Computed values

We ran GGA-PBEsol on a neutral missing antimony atom in InAlNSb in R3m (28-atom cell) and found that its DOS within ~0.4 eV of E_F is 0.206 states/eV per atom.

When a neutral missing gold atom (site 3 of 3) in Au5CoSn6 in P-3m1 (36-atom cell) is calculated with GGA-PBE, the DOS within ~0.4 eV of E_F is 0.458 states/eV per atom.